SiO2 (Cc) (+1.6% biaxial strain in the (010) plane, other dimensions held) was studied in DFT-r2SCAN, where its mean nearest-neighbour distance equals 1.609 Å, its minimum first-shell coordination distance d_min of Si equals 1.606 Å and its longest Si bond length in the first coordination shell equals 1.615 Å.
VAg2PO6 (C2/m, no. 12) (+2% biaxial strain in the (010) plane, other dimensions held) was studied in DFT-r2SCAN, where its mean nearest-neighbour distance equals 1.717 Å, its minimum first-shell coordination distance d_min of V equals 1.622 Å and its longest V bond length in the first coordination shell equals 1.694 Å.
Within DFT-HSE06, RuLaBa2O6 (P-1, no. 2) (+1% biaxial strain in the (100) plane, other dimensions held) (remark: not the ground state) is found to have a mean nearest-neighbour distance of 2.166 Å, a minimum first-shell coordination distance d_min of Ba of 2.795 Å and a longest Ba bond length in the first coordination shell of 3.316 Å.
Within DFT-r2SCAN, In4YSr (I-4m2, no. 119) is found to have a mean nearest-neighbour distance of 2.977 Å, a unit cell dimension a of 4.589 Å, a c-axis lattice parameter of 16.86 Å and a mean In-site bond distance (CN = 3) of 2.732 Å.
Within DFT-PBEsol, SnTiSe2Te2 (C2/m, no. 12) (on the lattice of HfSnSe2Te2) is found to have a mean nearest-neighbour distance of 2.693 Å and a mean Ti-site bond distance (CN = 6) of 2.654 Å.
GaAl3N4 (R-3m) (+1.5% uniaxial strain along [1-100], other dimensions held) was studied in DFT-r2SCAN, where its mean nearest-neighbour distance equals 2.038 Å, its minimum first-shell coordination distance d_min of Al equals 2.027 Å and its longest Al bond length in the first coordination shell equals 2.055 Å.
SbInSe2Te (Cm, no. 8) (on the lattice of SbGaSe2Te) was studied in r2SCAN+D3(BJ), where its mean nearest-neighbour distance equals 2.747 Å and its mean In-site bond distance (CN = 5) equals 2.780 Å.
Within DFT-HSE06, In3GaP2As2 (Amm2) (+2.25% shear strain between [100] and [010]) is found to have a mean nearest-neighbour distance of 2.502 Å, a minimum first-shell coordination distance d_min of P of 2.466 Å and a longest P bond length in the first coordination shell of 2.588 Å.
Within DFT-HSE06, Cs2NaAsBr6 (Fm-3m) (on the lattice of Cs2NaInBr6) is found to have a mean nearest-neighbour distance of 2.949 Å and a mean As-site bond distance (CN = 6) of 2.649 Å.
In3LiBa (I-4m2, no. 119) (on the lattice of BaZnIn3) was studied in DFT-PBEsol, where its mean nearest-neighbour distance equals 2.996 Å and its mean Li-site bond distance (CN = 4) equals 2.852 Å.
BiIn2Pt4Ti4Sb (I-4, no. 82) (+4.5% uniaxial strain along [110], other dimensions held) was studied in DFT-r2SCAN, where its mean nearest-neighbour distance equals 2.686 Å, its minimum first-shell coordination distance d_min of Sb equals 2.689 Å and its longest Sb bond length in the first coordination shell equals 2.715 Å.
MoNb2Hf (P4/mmm, no. 123) (+3% shear strain between [001] and [100]) was studied in DFT-r2SCAN, where its mean nearest-neighbour distance equals 2.789 Å, its minimum first-shell coordination distance d_min of Nb equals 2.724 Å and its longest Nb bond length in the first coordination shell equals 3.247 Å.
Within DFT-r2SCAN, B2PAs (I-42d) (-4.5% uniaxial strain along [110], other dimensions held) is found to have a mean nearest-neighbour distance of 1.946 Å, a minimum first-shell coordination distance d_min of B of 1.922 Å and a longest B bond length in the first coordination shell of 2.056 Å.
ZrTe (P-6m2) (+1.5% uniaxial strain along [11-20], other dimensions held) was studied in DFT-r2SCAN, where its mean nearest-neighbour distance equals 2.935 Å, its minimum first-shell coordination distance d_min of Zr equals 2.935 Å and its longest Zr bond length in the first coordination shell equals 2.942 Å.
LuTaO4 (Cmc21) (on the lattice of LaTaO4) was studied in DFT-r2SCAN, where its mean nearest-neighbour distance equals 2.002 Å and its mean Lu-site bond distance (CN = 9) equals 2.603 Å.
Al3CoSc3Ge2 (P-62m, no. 189) (+1.5% biaxial strain in the (10-10) plane, other dimensions held) was studied in DFT-r2SCAN, where its mean nearest-neighbour distance equals 2.600 Å, its minimum first-shell coordination distance d_min of Al equals 2.535 Å and its longest Al bond length in the first coordination shell equals 2.682 Å.
CsTl2InCl6 (R3) (on the lattice of CsK2InCl6) was studied in DFT-HSE06, where its mean nearest-neighbour distance equals 2.741 Å and its mean Tl-site bond distance (CN = 6) equals 3.236 Å.
Cu3Mo (Pmmn, no. 59) (on the lattice of MoNi3) was studied in DFT-PBEsol, where its mean nearest-neighbour distance equals 2.440 Å and its mean Cu-site bond distance (CN = 12) equals 2.526 Å.
Ni4CdSc (F-43m, no. 216) (on the lattice of ScMnNi4) was studied in DFT-r2SCAN, where its mean nearest-neighbour distance equals 2.510 Å and its mean Cd-site bond distance (CN = 16) equals 2.820 Å.
Mo3ZrGe2 (I4mm, no. 107) (on the lattice of ZrTi3Ge2) was studied in DFT-r2SCAN, where its mean nearest-neighbour distance equals 2.690 Å and its first-shell ⟨d⟩ at the Mo site equals 2.703 Å.
wurtzite BeSe (P63mc) (+3% shear strain between [1-100] and [11-20]) was studied in DFT-r2SCAN, where its mean nearest-neighbour distance equals 2.224 Å, its minimum first-shell coordination distance d_min of Be equals 2.224 Å and its longest Be bond length in the first coordination shell equals 2.249 Å.
Within HSE06+D3, AlInTe3 (P21/m, no. 11) (+3.6% shear strain between [010] and [001]) is found to have a mean nearest-neighbour distance of 2.687 Å, a minimum first-shell coordination distance d_min of Al of 2.541 Å and a longest Al bond length in the first coordination shell of 2.676 Å.
GaInZn4O7 (P63/mmc, no. 194) (-3.6% biaxial strain in the (11-20) plane, other dimensions held) was studied in DFT-r2SCAN, where its mean nearest-neighbour distance equals 1.917 Å, its minimum first-shell coordination distance d_min of Ga equals 1.857 Å and its longest Ga bond length in the first coordination shell equals 1.922 Å.
Zn3CdO2S2 (C2) (+3% biaxial strain in the (001) plane, other dimensions held) was studied in DFT-r2SCAN, where its mean nearest-neighbour distance equals 2.139 Å, its minimum first-shell coordination distance d_min of Cd equals 2.258 Å and its longest Cd bond length in the first coordination shell equals 2.547 Å.